SiO2 on 4H-SiC(11-20), C atom (bonded to 4 Si at 1.85 to 1.92 Å; 3.1 Å from the defect's centre; 5.3 Å into the 4H-SiC from the interface) at a C vacancy (charge +2; 3.8 Å into the 4H-SiC from the interface) in a stack
functional: HSE06
remark: one small model of the interface
q_C (IAO, ground state): -1.04 e